| crystal | system | method | remark | initial-state Ga 1s binding-energy shift (relative to its element's mean in the defect-free film) [eV] | initial-state Ga 1s binding-energy shift (relative to the same atom without the defect) [eV] |
|---|---|---|---|---|---|
| amorphous In-Ga-Zn oxide (In:Ga:Zn = 1:2:1) | Ga atom (bonded to 4 O; to 5 O without the defect; 3.20 Å from the defect) at interstitial H (charge -1; as a hydroxyl; nearest metals In at 2.6 Å, In at 2.6 Å, Ga at 2.7 Å, Ga at 2.8 Å and Ga at 3.0 Å) | r²SCAN | not checked against measurements; a learned potential made the glass; metals trap two of the electrons, and in HSE06 such forms are almost never as stable as charge +1; includes a lasting rearrangement of the glass; without the cell's charged background, about 0.2 eV higher per unit of positive charge; with the core hole its sign may differ | 0.17 | 0.51 |
| amorphous In-Ga-O with In:Ga = 1:5 | Ga atom (bonded to 4 O; 3.91 Å from the defect) at interstitial H (charge +1; as a hydroxyl; nearest metals Ga at 2.2 Å, Ga at 2.5 Å, In at 2.6 Å, Ga at 2.8 Å and Ga at 3.0 Å) | r²SCAN | not checked against measurements; a learned potential made the glass; without the cell's charged background, about 0.2 eV higher per unit of positive charge; with the core hole its sign may differ | -0.09 | 0.00 |
| amorphous In-Ga-O with In:Ga = 1:2 | Ga atom (bonded to 4 O; to 5 O without the defect; 2.27 Å from the defect) at an O vacancy holding one H (charge +1; as H on metal; the missing O was bonded to 3 Ga; nearest metals Ga at 1.9 Å, Ga at 2.3 Å, Ga at 2.7 Å, Ga at 2.9 Å and Ga at 2.9 Å) | r²SCAN | not checked against measurements; a learned potential made the glass; without the cell's charged background, about 0.2 eV higher per unit of positive charge; with the core hole its sign may differ | -0.01 | 0.32 |
| amorphous Ga-Zn-O with Ga:Zn = 1:2 | Ga atom (bonded to 4 O; 3.92 Å from the defect) at an O vacancy with one H 2.6 Å away (charge -1; as H on metal; the missing O was bonded to 4 Zn; the metals nearest to the vacant site are Zn at 1.5 Å, Zn at 1.6 Å, Zn at 1.8 Å, Zn at 2.1 Å and Zn at 3.5 Å) | r²SCAN | not checked against measurements; a learned potential made the glass; metals trap two of the electrons, and in HSE06 such forms are almost never as stable as charge +1; without the cell's charged background, about 0.2 eV higher per unit of positive charge; with the core hole its sign may differ | 0.01 | -0.07 |
| amorphous indium gallium zinc oxide with an atomic ratio of In:Ga:Zn = 3:2:1 | Ga atom (bonded to 4 O; 3.15 Å from the defect) at an O vacancy with two H 2.1 and 4.1 Å away (charge +2; as one H on metal and a hydroxyl; the missing O was bonded to 1 In and 2 Ga; the metals nearest to the vacant site are Ga at 2.4 Å, In at 2.5 Å, Ga at 2.6 Å, In at 3.2 Å and In at 3.3 Å) | r²SCAN | not checked against measurements; a learned potential made the glass; without the cell's charged background, about 0.2 eV higher per unit of positive charge; with the core hole its sign may differ | -0.04 | 0.34 |
| InGaZnO4 (amorphous, low density, 5.24 g/cm³) | Ga atom (bonded to 4 O; 4.00 Å from the defect) at an O vacancy (charge +2; the missing O was bonded to 1 In, 1 Ga and 1 Zn; nearest metals Zn at 1.8 Å, In at 2.3 Å, Ga at 2.5 Å, Ga at 3.5 Å and In at 4.0 Å) | r²SCAN | not checked against measurements; a learned potential made the glass; includes a lasting rearrangement of the glass; without the cell's charged background, about 0.2 eV higher per unit of positive charge; with the core hole its sign may differ | -0.10 | -0.17 |
| amorphous In-Ga oxide (In:Ga = 2:1) | Ga atom (neighbours O at 1.83, 1.86, 1.86, 2.02 and 2.34 Å; nearest metal In at 3.11 Å; 3.08 Å from the defect) at interstitial H (charge +1; as a hydroxyl; nearest metals Ga at 2.4 Å, In at 2.6 Å, Ga at 2.8 Å, Ga at 2.9 Å and In at 3.0 Å) | r²SCAN | not checked against measurements; a learned potential made the glass; without the cell's charged background, about 0.2 eV higher per unit of positive charge; with the core hole its sign may differ | 0.18 | 0.52 |
| amorphous In-Ga-O with In:Ga = 1:1 | Ga atom (bonded to 3 O and 1 H; to 4 O without the defect; 1.76 Å from the defect) at an O vacancy holding one H (charge +1; as H on metal; the missing O was bonded to 1 In and 2 Ga; nearest metals Ga at 1.9 Å, Ga at 1.9 Å, In at 2.4 Å, In at 3.4 Å and Ga at 3.5 Å) | r²SCAN | not checked against measurements; a learned potential made the glass; without the cell's charged background, about 0.2 eV higher per unit of positive charge; with the core hole its sign may differ | 0.95 | 0.82 |